Simulation summary

Formula & Method & Remark & Result \\
\hline
isolated Ni adatom at a close-packed step edge of Nb(110) & r2SCAN+rVV10 & this method missed its lab check on barriers; the program warned about an electronic state; the slab's magnetism may be an artefact & hopping activation energy along the base of the step 0.427 eV \\
one Al adatom at the A step of Hf(0001), the step with a square microfacet & PBEsol & the same calculation in r2SCAN+rVV10 missed its lab check on barriers & hopping activation energy along the base of the step 0.549 eV; step-down diffusion barrier via the hopping mechanism, relative to the upper-edge site 1.067 eV; step-edge exchange barrier for downward transport, referenced to the adatom at the upper edge 0.357 eV \\
lone W adatom on stepped Pd(111) at the B step (triangular microfacet) & r2SCAN+rVV10 & this method missed its lab check on barriers; the adatom is metastable, as it's lower once it enters or rearranges the surface; it may sink or react before it hops; the slab's magnetism may be an artefact & hopping activation energy along the base of the step 0.327 eV \\
isolated Rh adatom at a close-packed step edge of Al(100) & RPBE & the same calculation in r2SCAN+rVV10 missed its lab check on barriers; the adatom is metastable, as it's lower once it enters or rearranges the surface & hopping activation energy along the base of the step 0.640 eV \\